Within r2SCAN, the (10-10) surface of wurtzite BAs (P63mc, No. 186) (BAs termination above BAs) is found to have a displacement of surface boron atoms away from the middle of the slab of -0.38 Å and a displacement of surface arsenic atoms away from the middle of the slab of 0.06 Å. The (11-20) surface of Mo3NaSe3 (P63/m, No. 176) (Se (out of MoSe) termination above Se, Mo (out of MoSe) and Mo) was studied in r2SCAN, where its displacement of surface selenium atoms away from the middle of the slab equals -0.01 Å. The (0001) surface of SrGa2Sb2O7 (R32) (ending in half a plane of Sr over 3 O) was studied in r2SCAN, where its displacement of surface strontium atoms away from the middle of the slab equals -0.62 Å. Within r2SCAN, the (1 0 0) surface of Au2Ni4Si7 (C2/m, No. 12) (Au termination above Si) is found to have a displacement of surface gold atoms away from the middle of the slab of -0.07 Å. The (001) surface of Y2Fe2B2C (C2/m) (ending in Y over B) was studied in r2SCAN, where its displacement of surface yttrium atoms away from the middle of the slab equals -0.08 Å. Within r2SCAN, the (0 0 1) surface of ZnZr2N (Cmcm, No. 63) (ZnZr2N termination above ZnZr2N) is found to have a displacement of surface zinc atoms away from the middle of the slab of -0.05 Å and a displacement of surface nitrogen atoms away from the middle of the slab of 0.12 Å. Within r²SCAN+rVV10, the (0001) surface of In2Bi2Se5 (P-3m1, No. 164) (Se termination above Bi) is found to have a displacement of surface selenium atoms away from the middle of the slab of -0.01 Å. The (1 0 0) surface of Zr6Ba2O13 (C2/m, No. 12) (half a layer of O termination above Ba) was studied in r2SCAN, where its displacement of surface oxygen atoms away from the middle of the slab equals -0.14 Å. The (0 0 1) surface of C4H12CaO10 (P-1, No. 2) (O termination above H) was studied in r²SCAN+rVV10, where its displacement of surface oxygen atoms away from the middle of the slab equals -0.30 Å. The (010) surface of CaSn2O3 (Pnma) (ending in Sn over O) was studied in r²SCAN+rVV10, where its displacement of surface tin atoms away from the middle of the slab equals -0.01 Å. Within r2SCAN, the (1 1 -1) surface of petedunnite (ZnCaSi2O6) (CaO termination above SiO) is found to have a displacement of surface oxygen atoms away from the middle of the slab of -0.06 Å and a displacement of surface calcium atoms away from the middle of the slab of -0.22 Å. The (0 1 0) surface of ordered Hf0.5Ti0.5O2 (P2/c, No. 13) (2 O termination above Hf) was studied in r2SCAN, where its displacement of surface oxygen atoms away from the middle of the slab equals -0.01 Å. The (1 1 0) surface of Ni4Co5 (I4/mmm, No. 139) (CoNi2 termination above 3 Co) was studied in r2SCAN, where its displacement of surface cobalt atoms away from the middle of the slab equals -0.02 Å and its displacement of surface nickel atoms away from the middle of the slab equals -0.04 Å. Within r2SCAN, the (0 1 1) surface of Cu2Y (Imma, No. 74) (YCu termination above Cu) is found to have a displacement of surface copper atoms away from the middle of the slab of -0.28 Å and a displacement of surface yttrium atoms away from the middle of the slab of -0.06 Å. Within r2SCAN, the (1 0 -1) surface of ErCeS3 (P21/m, No. 11) (S (out of CeS) termination above S, Er, Ce (out of CeS) and ErS2) is found to have a displacement of surface sulfur atoms away from the middle of the slab of 0.02 Å. The (1 0 1) surface of Ru2YSi2 (I4/mmm, No. 139) (Si termination above Ru) was studied in r2SCAN, where its displacement of surface silicon atoms away from the middle of the slab equals -0.04 Å. The (0001) surface of NbBS (R-3m, No. 166) (S termination above Nb) was studied in r²SCAN+rVV10, where its displacement of surface sulfur atoms away from the middle of the slab equals 0.00 Å. Within r2SCAN, the (10-10) surface of PdMgEr (P-62m, No. 189) (Er termination above Pd) is found to have a displacement of surface erbium atoms away from the middle of the slab of -0.20 Å. The (0 1 1) surface of triclinic CaSi2O5 (Si termination above O) was studied in r2SCAN, where its displacement of surface silicon atoms away from the middle of the slab equals -1.46 Å. The (0 0 1) surface of Sn2Cd2Sb3P (C2, No. 5) (half a layer of Sb termination above Cd) was studied in r²SCAN+rVV10, where its displacement of surface antimony atoms away from the middle of the slab equals -0.18 Å. Within r2SCAN, the (0001) surface of RuTiBaO6 (P312, No. 149) (half a layer of Ba termination above 3 O) is found to have a displacement of surface barium atoms away from the middle of the slab of -0.52 Å. The (1 1 -1) surface of NbCeO4 (C2/c, No. 15) (O termination above Nb) was studied in r²SCAN+U, where its displacement of surface oxygen atoms away from the middle of the slab equals 0.55 Å. Within r2SCAN, the (0 0 1) surface of GaZn2CoSr (P4/mmm, No. 123) (half a layer of SrGa termination above CoZn2) is found to have a displacement of surface strontium atoms away from the middle of the slab of -0.24 Å and a displacement of surface gallium atoms away from the middle of the slab of -0.02 Å. Within r2SCAN, the (211) surface of type-I clathrate Si (Pm-3n) (ending in half a plane of Si over half a plane of Si, half a plane of Si and Si) is found to have a displacement of surface silicon atoms away from the middle of the slab of 0.39 Å. Within r²SCAN+rVV10, the (110) surface of SrSnP (P4/nmm) (ending in SrSnP over SrSnP) is found to have a displacement of surface strontium atoms away from the middle of the slab of -0.04 Å, a displacement of surface tin atoms away from the middle of the slab of -0.15 Å and a displacement of surface phosphorus atoms away from the middle of the slab of 0.04 Å. Within r2SCAN, the (0 0 1) surface of AuEu2Ge3 (Fmmm, No. 69) (half a layer of Eu termination above 2 Ge) is found to have a displacement of surface europium atoms away from the middle of the slab of -0.07 Å. The (0 0 1) surface of serrabrancaite (MnPO4·H2O) (half a layer of Mn termination above O) was studied in r²SCAN+U, where its displacement of surface manganese atoms away from the middle of the slab equals -1.19 Å. The (1 0 -1) surface of Ba6Si2O (P21/c, No. 14) (Ba termination above Ba and Ba) was studied in r2SCAN, where its displacement of surface barium atoms away from the middle of the slab equals 0.01 Å. Within r2SCAN, the (11-1) surface of PdAu2F8 (P21/c) (ending in half a plane of F over F (out of AuF), Au (out of AuF), half a plane of F and F) is found to have a displacement of surface fluorine atoms away from the middle of the slab of -0.22 Å. Within r2SCAN, the (001) surface of beta1-NiZn (P4/mmm) (ending in half a plane of Zn over Ni) is found to have a displacement of surface zinc atoms away from the middle of the slab of -0.26 Å. The (1 1 0) surface of half-Heusler SnPdHf (SnPdHf termination above SnPdHf) was studied in r2SCAN, where its displacement of surface hafnium atoms away from the middle of the slab equals -0.12 Å, its displacement of surface palladium atoms away from the middle of the slab equals -0.10 Å and its displacement of surface tin atoms away from the middle of the slab equals 0.20 Å. The (1 1 0) surface of Ta2NiMg2O8 (C2/c, No. 15) (O termination above O) was studied in r²SCAN+U, where its displacement of surface oxygen atoms away from the middle of the slab equals 0.03 Å.